First-principles data

Calculations on electrons in TiS3 (space group Cmcm) with HSE06 + spin-orbit coupling yield a Seebeck coefficient at 600 K (doping 1e+18 per cm³) of -598 μV/K, a Seebeck coefficient at 600 K (doping 1e+19 per cm³) of -400 μV/K, a Seebeck coefficient at 600 K (doping 1e+20 per cm³) of -210 μV/K and a Seebeck coefficient at 600 K (doping 1e+21 per cm³) of -72 μV/K.

With HSE06 + spin-orbit coupling, we obtain for p-type transport in ScAs3O9 (space group #9) (remark: The holes are so heavy that they may hop rather than move in bands, which the calculation assumes) a Seebeck coefficient at 600 K (doping 1e+18 per cm³) of 766 μV/K, a Seebeck coefficient at 600 K (doping 1e+19 per cm³) of 568 μV/K, a Seebeck coefficient at 600 K (doping 1e+20 per cm³) of 369 μV/K and a Seebeck coefficient at 600 K (doping 1e+21 per cm³) of 167 μV/K.